Q: What does r2SCAN+rVV10 give for Al2HfS4 (space group P3m1)?
A: The bulk modulus K is 36 GPa.

Task: estimate the r2SCAN+rVV10 result for Ir2GaGe (space group Pmn21).
Answer: bulk modulus K 186 GPa

Q: What does DFT-r2SCAN give for K3In3Si20 (space group Pm-3n)?
A: The bulk modulus K is 70 GPa.

Q: What does DFT-r2SCAN give for Tl2TiSi3O9 (space group P63/m)?
A: The bulk modulus K is 83 GPa.

Q: What does r2SCAN+rVV10 give for Si2(CN2)N2 (space group Cc)?
A: The bulk modulus K is 60 GPa.

Task: estimate the DFT-PBEsol result for Ti9Si7 (space group I-42m).
Answer: bulk modulus K 154 GPa

Task: estimate the DFT-PBEsol result for LuNi2Cu2Be (space group Cmmm).
Answer: bulk modulus K 146 GPa

Q: What does DFT-r2SCAN give for ordered Zr0.5Ti0.5B2 (space group P6/mmm)?
A: The bulk modulus K is 250 GPa.

Q: What does DFT-r2SCAN give for ScMg4Ag3In2 (space group P4/mmm)?
A: The bulk modulus K is 65 GPa.

Q: What does DFT-r2SCAN give for CoCu3 (space group P-6m2)?
A: The bulk modulus K is 169 GPa.

Task: estimate the DFT-r2SCAN result for PdPo7O16 (space group P-1).
Answer: bulk modulus K 71 GPa

Q: What does DFT-r2SCAN give for ZrMoGe (space group Cmce)?
A: The bulk modulus K is 165 GPa.